First-principles data

hexagonal CsCuSe (cesium copper selenide) (P6_3/mmc) by mBJ → calculated minimum direct gap minus fundamental gap with the modified Becke–Johnson potential 0.07 eV
Rb2Lu2TeS3 (R3m) by mBJ → calculated minimum direct gap minus fundamental gap with the modified Becke–Johnson potential 0.92 eV
elpasolite Rb2NaYF6 by mBJ → calculated minimum direct gap minus fundamental gap with the modified Becke–Johnson potential 0.00 eV
tetragonal intermetallic LiCaBi (P4/nmm) by mBJ → calculated minimum direct gap minus fundamental gap with the modified Becke–Johnson potential 0.02 eV